DFT results

Calculations on the gas-phase dissociative ionization e⁻ + SiCl3(O2CH) → SiCl3⁺ + O2CH + 2 e⁻ with r2SCAN-D4//ωB97X-D3(BJ) (remark: not checked against measurements) yield a thermochemical threshold energy at 0 K of 12.53 eV.

With r2SCAN+rVV10, we obtain for HfCl4 adsorbed on bare Cu2O(111) (coverage 0.81 per nm², intact) (remark: partly dissociated, with a bond stretched by over 18%; the gap nearly closes, so it's sensitive to the cell and method; a bond of the surface opens) a net Bader charge on the adsorbate of 0.05 e and a vacuum level shift on adsorption of 1.19 eV.

With HSE06, we obtain for O vacancy close to the Si(001)/Si4O5N2 interface (4.7 Å into the amorphous Si4O5N2 from interface 1, total charge 0, reaction: among the atoms of Si-Si + a free H atom, a step that forms Si-H) (remark: one path at one site in one model; the start was held apart, and is no minimum; not checked against measurements) a reaction energy (final less initial state) of -3.13 eV.

Calculations on an O atom (bonded to 3 Ga; 4.00 Å from the defect) at an O vacancy (charge +2; the missing O was bonded to 3 Ga and 1 Zn; nearest metals Ga at 2.1 Å, Ga at 2.3 Å, Ga at 2.8 Å, Zn at 2.9 Å and Ga at 3.1 Å) in amorphous Ga-Zn oxide (Ga:Zn = 5:1) with HSE06 on r2SCAN geometries (remark: such values missed their lab check; a learned potential made the glass; includes a lasting rearrangement of the glass) yield a quadrupole coupling C_Q of ¹⁷O of 5.94 MHz.

With HSE06 on r2SCAN+rVV10 geometries, we obtain for an unsupported (110) nanosheet comprising 2 cationic layers of t-Hf0.5Zr0.5O2 (P42/nmc) (bare surfaces, symmetry constraints applied, alternating planes of hafnium and zirconium, indices for lattice parameters 3.6, 3.6 and 5.2 Å) (remark: not checked against measurements; keeps its phase only while its symmetry is held) a surface energy (mean of both faces) of 2.92 J/m², an energy relative to the bulk monoclinic (P21/c) phase of 2518.2 meV per cation and a magnitude of the difference between its faces' vacuum levels of 0.00 eV.

With r2SCAN+rVV10, we obtain for ZrO2 in the tetragonal P42/nmc structure with Ga replacing 6.25% of the cations, charge-balanced by vacancies on 1.56% of the O sites (Zr30Ga2O63 SQS supercell, one configuration, matched to the polar phase's (001) plane at 0% biaxial strain, own lowest-energy orientation) (remark: not checked against measurements) a shortest edge of the pseudocubic cell of 5.051 Å, a middle edge of the pseudocubic cell of 5.067 Å and a longest edge of the pseudocubic cell of 5.261 Å.

With PBEsol, we obtain for a hafnium-for-cobalt substitution in FeSi-type cobalt monosilicide (remark: not checked against measurements) a lowest principal value of the elastic dipole (positive if it expands the crystal) of 21.3 eV, a middle principal value of the elastic dipole (positive if it expands the crystal) of 21.3 eV and a highest principal value of the elastic dipole (positive if it expands the crystal) of 28.5 eV.

Calculations on the titanium interstitial in cubic gallium monophosphide with DD-RSH-CAM (remark: a lower state may be missing; less sure for a partly filled d or f shell; this method missed its lab check) yield a transition level above valence band (+2/+1) of 0.87 eV, a transition level below conduction band (+2/+1) of 1.44 eV, a transition level above valence band (+1/0) of 2.17 eV and a transition level below conduction band (+1/0) of 0.14 eV.

With transition-state theory on rev-vdW-DF2//r2SCAN+rVV10, we obtain for the reaction O-H* + Ru(dmpd)2 → O-Ru(dmpd)* + Hdmpd (Ru(dmpd)2 = bis(2,4-dimethylpentadienyl)ruthenium) at a full inhibitor layer of (dimethylamino)trimethylsilane (bound by SiMe3(NMe2) + H* → SiC3H9* + C2H7N; 2.8 per nm²), less one molecule per cell, on amorphous SiO2 film surface with an areal OH density of 4.1/nm² (A = 1.45 nm², P = 10 Pa) (remark: not checked against measurements; one patch of a glass that a learned potential made; the slab has a lower form; with estimated vibrations) a Arrhenius activation energy of the reaction from the adsorbed state (250 °C) of 1.40 eV, a log10 of the rate constant of the reaction from the adsorbed state in s⁻¹ (250 °C) of 0.3, a log10 of the reverse rate constant in s⁻¹ (250 °C) of 9.9 and a log10 of the reaction probability per collision (250 °C) of -13.1.

Calculations on tricarbonyl(trimethylenemethane)ruthenium adsorbed on a full inhibitor layer of butylamine (bound by BuNH2 → C4H11N*; 1.7 per nm²) on amorphous Si3N4 with 4.3 NH2 and 4.3 NH per nm² (1.16 nm² cell) with transition-state theory on rev-vdW-DF2//r2SCAN+rVV10 (remark: not checked against measurements; one patch of a glass that a learned potential made; the reference layer relaxed to a lower form; the slab has a lower form; with estimated vibrations) yield a Arrhenius activation energy of molecular desorption (250 °C) of 0.56 eV, a log10 of the rate constant of molecular desorption in s⁻¹ (150 °C) of 10.8, a log10 of the rate constant of molecular desorption in s⁻¹ (250 °C) of 12.1 and a log10 of the rate constant of molecular desorption in s⁻¹ (350 °C) of 13.0.

Calculations on the reaction SiHCl(g) → SiHCl* (addition to dangling bonds; the Si atom bridges the two sites) at two neighbouring atoms of a step's edge (bare C and bare C) on bilayer-stepped 4H-SiC(0001), otherwise H-saturated (2.62 nm² simulation cell) with r2SCAN+rVV10 (remark: not checked against measurements) yield a reaction energy (from the separated reactants to the product) of -3.52 eV.

With r2SCAN, we obtain for a Zn atom (bonded to 4 O at 1.89 to 2.08 Å) in underdense amorphous InGaZnO4 of density 4.75 g/cm³ (defect-free, melt-quenched sample 3) (remark: such values missed their lab check; a learned potential made the glass; the sign means little, as η is near 1) a quadrupole coupling C_Q of ⁶⁷Zn of -21.4 MHz and a field-gradient asymmetry η of 0.95.